Crystal  Space group  Case  Functional  Remark  Result
Rh3MgB  No. 221  neutral boron-site vacancy (VB), 35-atom cell, μi = μi(pure element)  PET-MAD-S 1.6 (machine-learned potential)  -  defect formation energy 0.8 eV
RhPd8  I4/mmm  neutral Pd vacancy (next to 11 Pd and 1 Rh), 27-atom cell  r2SCAN meta-GGA  -  density of states within about 0.4 eV of the Fermi energy 1.690 states/eV per atom
SnLiRbF6  No. 149  neutral hydrogen at an interstitial site (H_i), 27-atom cell, μi = μi(pure element)  DFT-LDA  doubtful: it includes the strain energy of another functional's geometry  defect formation energy 1.2 eV
Co7Ge  No. 25  -  PBEsol+DMFT  -  largest lasting magnetic moment of any d shell in the paramagnetic regime 0.732 Bohr magnetons; largest instantaneous d-electron local moment 1.625 Bohr magnetons
Zn2Cu7  No. 189  -  MACE-MPA-0 (machine-learned potential)  -  Hill-averaged shear modulus GH 38.96 GPa; Young's modulus E in the Hill approximation 105.6 GPa; elastic constant C11 197.5 GPa; elastic constant C12 99.23 GPa; elastic constant C13 74.87 GPa; elastic constant C33 200.0 GPa
triclinic CaGe2O5  -  indium incorporated on the germanium sublattice (InGe) (site 1 of 3), 1/8 substitution  r2SCAN meta-GGA  -  calculated largest spacing between adjacent energy levels near the Fermi level 3.283 eV; calculated highest occupied to lowest unoccupied eigenvalue gap 0.000 eV
Ti3NbO8  No. 8  phosphorus incorporated on the oxygen sublattice (PO) (site 3 of 8), 1/24 substitution  OFR2  doubtful: it includes the strain energy of another functional's geometry  substitution energy E_sub 6.1 eV
Ni7Pt3 (110)  No. 25  slab thickness = 6.3 Å  r2SCAN meta-GGA  -  work function 5.0 eV
Be3N2  -  (10-10) film, about 7 Å thick, with Mn for the outermost Be  r2SCAN meta-GGA  doubtful  ionization potential 3.1 eV
MgCd2CuO4  Cmmm  -  r2SCAN meta-GGA  doubtful  harmonic mean of the directional hole effective masses 0.798 mₑ
Mg3GeSi4N8  No. 5  -  r2SCAN meta-GGA  -  lattice constant a 6.620 Å; unit-cell parameter b 7.914 Å; lattice constant c 6.693 Å
ZrSc2S3  No. 194  hafnium incorporated on the zirconium sublattice (HfZr), 1/6 substitution  PET-OMat-S (machine-learned potential)  -  substitution energy E_sub 0.5 eV
GaFeMnMo  No. 216  germanium incorporated on the gallium sublattice (GeGa), 1/8 substitution  HSE06 hybrid DFT  -  density of states within about 0.4 eV of the Fermi energy 0.139 states/eV per atom
Mo10Si5P  No. 97  antimony incorporated on the silicon sublattice (SbSi) (next to 8 Mo and 2 P), 1/15 substitution  r²SCAN+SOC  -  density of states within about 0.4 eV of the Fermi energy 0.679 states/eV per atom
CaLaAuCu  F-43m  -  vdW-DF3-opt1  -  density of states within about 0.4 eV of the Fermi energy 0.659 states/eV per atom
Al5Co2Ta  No. 10  -  r2SCAN meta-GGA  -  lattice constant a 4.529 Å; unit-cell parameter b 5.582 Å; lattice constant c 4.639 Å; density 6.440 g/cm³; average nearest-neighbor distance 2.653 Å; average nearest-neighbor distance around Ta (CN = 12) 2.706 Å
LiHFeAsO5  P-1  -  r2SCAN meta-GGA  not the ground state  highest spin moment of any atom 4.136 Bohr magnetons
Ga8AsSb7  Amm2  neutral As-on-Sb antisite (site 3 of 4), 32-atom cell, from the pure elements  PET-OMat-S (machine-learned potential)  -  defect formation energy -0.3 eV
SnSrBaO4  No. 63  silver incorporated on the strontium sublattice (AgSr), 1/6 substitution  vdW-DF-C09  -  net magnetic moment of the simulation cell (spin only) 0.999 Bohr magnetons; highest spin moment of any atom 0.186 Bohr magnetons
MgTe  Pmmn  (010) surface, 14.0 Å film  HSE06 hybrid DFT  -  specific surface energy 0.2 J m⁻²
CuAgF3  No. 62  -  HSE06 hybrid DFT  doubtful: it includes the strain energy of another functional's geometry  E_form -1.5 eV atom⁻¹
IrRhCo2  I-4m2  (100) surface, 5.4 Å film  DFT (PBEsol)  -  density of states within about 0.2 eV of the Fermi energy 1.930 states/eV per atom; electron spin polarization in an energy window around EF -29.93 %; highest spin moment of any atom 1.720 Bohr magnetons
CaAg6Al6  C2/m  In substituting for Ag (site 3 of 3), 1 in 12  mBEEF  -  density of states within about 0.4 eV of the Fermi energy 0.285 states/eV per atom
Al5NiPt2Ru2  No. 123  neutral ruthenium-site vacancy (VRu), 40-atom cell, μi = μi(pure element)  MACE-MPA-0 (machine-learned potential)  -  defect formation energy 1.5 eV
ZrOTe  No. 129  2D sheet, layer count 2  DFT (PBEsol)  -  effective mass of electrons 1.00 mₑ
3R-InCuO2  -  manganese incorporated on the indium sublattice (MnIn), 1/7 substitution  revPBE0  -  net magnetic moment of the simulation cell (spin only) 4 Bohr magnetons; highest spin moment of any atom 4.102 Bohr magnetons
WLiRbO4 (100)  No. 82  slab thickness = 14.4 Å  SG4  -  CBM depth below vacuum 2.1 eV
Ba3SSe2  No. 164  nitrogen incorporated on the sulfur sublattice (NS), 1/4 substitution  r2SCAN meta-GGA  -  lattice constant a 4.621 Å; lattice constant c 11.25 Å; ⟨d⟩ from the doped site to its 6 NNs 3.105 Å; atomic volume change ΔΩ/Ω0 -2.147 %
Fe2Al  I41/amd  (110) surface, 3.8 Å film  DFT (PBEsol)  doubtful  electron spin polarization in an energy window around EF -44.51 %
orthorhombic SnSe  No. 62  2D sheet, layer count 2  MS2  -  harmonic mean of the directional hole effective masses 0.234 mₑ
SnWS4  No. 164  selenium incorporated on the sulfur sublattice (SeS) (site 3 of 4), 1/24 substitution  r²SCAN+D3(BJ)  -  substitution energy E_sub 0.3 eV
SnScSr (100)  No. 129  slab thickness = 9.5 Å  DFT (PBEsol)  -  density of states within about 0.2 eV of the Fermi energy 1.447 states/eV per atom